Compound & Symmetry & Case & Method & Result \\
\hline
B2 IrAl & - & (111) plane strained biaxially by +0.75% & r2SCAN+rVV10 & average volume per atom 13.5 Å3/atom \\
trigonal MgMoF6 & P-31c, #163 & - & DFT-PBEsol & average volume per atom 13.0 Å3/atom \\
orthorhombic BaCaRu2O6 & Pmn2_1, #31 & under 7.5 GPa & DFT (r2SCAN) & DOS near EF (about ±0.4 eV) 0.786 states/eV per atom \\
Rb3ErV2O8 & P-3m1 & on the lattice of K3ErV2O8 & mBEEF & net spin moment 0.21 Bohr magnetons per atom \\
orthorhombic MgHg2ZnSe4 & Ama2, #40 & - & N12 & mh* (harmonic average over directions) 0.146 m0 \\
trigonal Ge4Si5C3 & P3m1, #156 & (0001) plane strained biaxially by -0.8% & GFN1-xTB (tight binding) & DOS near EF (about ±0.4 eV) 0.141 states/eV per atom; energy relative to the unstrained structure 1.343 meV/atom; mean biaxial stress (tension positive) -1.468 GPa \\
tetragonal B2PSb & I-42d, #122 & in the B2PAs lattice & DFT (r2SCAN) & B0 226 GPa \\
monoclinic CdHgZn2S3Se & Cm, #8 & - & r2SCAN+rVV10 & me* 0.13 m0 \\
CoNiB2 & Amm2 & - & DFT (r2SCAN) & reflectivity R(λ = 589 nm) 55.33 %; refractive index at 589 nm 3.517; extinction coefficient at 589 nm 3.330; refractive index at 193 nm 1.904; extinction coefficient at 193 nm 1.900 \\
monoclinic InSbP2O8 & C2/m, #12 & - & DFT (r2SCAN) & me* 0.63 m0 \\
tetragonal GdNbO4 & - & (001) plane strained biaxially by +1.2% & hybrid DFT (HSE06) & net spin moment 1.17 Bohr magnetons per atom \\
triclinic C10H18Br2Sb4Te2Sn & P-1, #2 & - & DD-r2SCANH & calculated smallest direct gap 2.060 eV \\